Calculated properties

According to DFT-r2SCAN, Ag1 Al1 S4 Si1 in No. 82 has an E_form of -0.86 eV per atom.
According to r2SCAN+D4, F3 H1 Li4 in No. 221 has a static relative permittivity of 9.0.
According to HISS, O2 Pb1 in No. 58 has a theoretical band-gap energy of 1.20 eV. Measurements on O2 Pb1 (β, P42/mnm) find an optical gap of 1.7 eV.
At the DFT-HSE06 level, Au1 Nb1 Ti1 Zr1 in No. 35 shows a DOS within ~0.4 eV of EF of 0.806 states/eV per atom.